SevenNet-l3i5 (machine-learned potential) predicts that PtRhNiAl3 [P4mm] (+2.4% [110] uniaxial strain) has an atomic volume of 13.6 A^3/atom. PET-OMat-S (machine-learned potential) predicts that CaSnCl6 [R-3] (on the lattice of CaTiCl6) has an incompressibility of 22 GPa. TASK gives CsHg4Bi3 [P4/mmm] (remark: doubtful) a DOS within ~0.2 eV of EF of 0.381 states/eV per atom. TM gives Ag2MnGaSe4 [Fmm2] (remark: doubtful: it includes the strain energy of another functional's geometry) a relative energy E_rel (reference: I-4 ordering) of 12.77 meV per atom.